Calculated properties

At the CHGNet 0.3.0 (machine-learned potential) level, Li4WO4 (lithium tungsten oxide) (I4/m) (remark: without LO-TO splitting) shows a highest Γ-point phonon frequency of 552 cm-1.
At the SevenNet-l3i5 (machine-learned potential) level, GdCo3B2 (gadolinium cobalt boride) (P6/mmm) (under uniaxial strain of +3% in the [0001] direction) shows an energy difference ΔE with respect to the unstrained lattice of 3.622 meV atom⁻¹ and a uniaxial stress σ (positive in tension) of 3.674 GPa.
At the DFT-PBEsol level, LiBiHfTiO6 (F-43m) (at 3 gigapascals) shows a calculated E_g (direct) of 1.405 eV.
At the r2SCAN+D3(BJ) level, ZnSe (zinc selenide) (P4/nmm) (remark: doubtful) shows a cell parameter along the c axis of 5.345 Å.
According to DFT-r2SCAN, Cu3PTe4 (I-42m) (under biaxial strain of +2% in the (100) plane) has a cell parameter along the c axis of 11.88 Å, a theoretical density of 5.844 g/cm³, a mean distance to the closest neighbouring atom of 2.555 Å, a minimum distance from Te to its nearest neighbors of 2.545 Å, a distance from tellurium to the furthest atom in its first coordination sphere of 2.593 Å and a strain perpendicular to the (100) plane of -2.343 %.
At the AM05 level, TaNbO5 (tantalum niobium oxide) (Immm) (at 4.5 gigapascals) shows an atomic volume of 13.5 A^3/atom.
At the PET-MAD-S 1.6 (machine-learned potential) level, GeSi5C5Sn (Pm) (under biaxial strain of -1% in the (001) plane) shows an energy difference ΔE with respect to the unstrained lattice of 3.008 meV atom⁻¹ and an average in-plane stress (σ_xx + σ_yy)/2 (tensile > 0) of -3.840 GPa.
According to DFT-PBEsol, CaCdGeP2 (P63mc) (under uniaxial strain of +1% in the [11-20] direction) has an average strain perpendicular to the loading direction of -0.390 %.
According to PBE0@PBE, In2O3 (indium oxide) (Pbcn) (under biaxial strain of +1.5% in the (001) plane) has a calculated energy band gap of 2.96 eV. Experiment gives In2O3 (Ia-3) an optical gap of 3.75 eV (undoped).
At the LDA (VWN) level, SiGe (P3m1) shows a calculated energy band gap of 0.37 eV. Experiment gives Si0.5Ge0.5 (alloy, amorphous) an optical gap of 1.45 eV (film, hydrogenated a-Si,Ge:H, about 50 at.% Ge, glow discharge, Tauc plot).
According to DFT-PBE, AlVO4 (aluminum vanadium oxide) (I-4m2) (remark: doubtful) has an electron effective mass of 0.44 m_0.
At the B3LYP level, Mo2SSe2Te (P3m1) shows a calculated energy band gap of 1.28 eV.
According to vdW-DF, CdHgSSe (P3m1) has an E_f of -0.56 eV atom⁻¹.
According to DFT (LDA), InAlAsBi (P3m1) has an E_f of -0.07 eV atom⁻¹.
At the DFT-r2SCAN level, SnGe3Te4 (Cm) (-1.5% biaxial strain in (001), no Poisson relaxation) shows a mean distance to the closest neighbouring atom of 2.835 Å, a minimum distance from Ge to its nearest neighbors of 2.806 Å and a distance from germanium to the furthest atom in its first coordination sphere of 3.281 Å.
At the DFT-PBE level, the Al-Cu compound Al2Cu (P-3m1) (+4.5% biaxial strain in (11-20), no Poisson relaxation) (remark: without LO-TO splitting) shows a highest Γ-point phonon frequency of 274 cm-1.
According to DFT-PBEsol, Zn2Hg2Se3Te (Pm) has a minimum distance from Te to its nearest neighbors of 2.614 Å and a distance from tellurium to the furthest atom in its first coordination sphere of 2.753 Å.
According to PET-MAD-S 1.6 (machine-learned potential), the Ir-Cu-Al compound IrCuAl3 (P3m1) (-3.6% biaxial strain in (10-10), no Poisson relaxation) has an energy difference ΔE with respect to the unstrained lattice of 44.30 meV atom⁻¹ and an average in-plane stress (σ_xx + σ_yy)/2 (tensile > 0) of -14.34 GPa.
According to GW (G0W0 from PBEsol), HfZrGe2O8 (I-4) has a calculated E_g (direct) of 6.176 eV.
According to PET-MAD-S 1.6+D3(BJ) (machine-learned potential), Nb4As3P (C2) (under biaxial strain of +1.6% in the (010) plane) has an energy difference ΔE with respect to the unstrained lattice of 7.905 meV atom⁻¹ and an average in-plane stress (σ_xx + σ_yy)/2 (tensile > 0) of 4.782 GPa.
At the MACE-MPA-0 (machine-learned potential) level, TiScO3 (titanium scandium oxide) (R3c) shows an atomic volume of 11.2 A^3/atom.
According to MACE-MPA-0+D3(BJ) (machine-learned potential), Ba2SrTi3O9 (barium strontium titanium oxide) (P3m1) (under uniaxial strain of +1% in the [1-100] direction) has an energy difference ΔE with respect to the unstrained lattice of 0.719 meV atom⁻¹ and a uniaxial stress σ (positive in tension) of 1.760 GPa.
According to PET-OMat-S (machine-learned potential), PdNiSi2 (palladium nickel silicide) (P21/m) has a bulk modulus B_0 of 150 GPa.
According to vdW-DF-C09, SnGe5Se6 (Pm) (under biaxial strain of +1% in the (001) plane) has a calculated E_g (direct) of 0.212 eV.